[rev-vdW-DF2] CH2CH2I* on PF3-precovered Ru(0001), 2.9 PF3 nm⁻², 1.02 nm² cell (remark: an adsorbed state may be short-lived): shortest adsorbate-to-substrate C–Ru bond distance = 2.17 Å, shortest adsorbate-to-substrate H–Ru bond distance = 1.96 Å, shortest adsorbate-to-substrate I–Ru bond distance = 2.69 Å, max. C-H bond length (adsorbate) = 1.15 Å, intra-adsorbate C–C bond length = 1.50 Å, d(C–I) in the adsorbate = 2.33 Å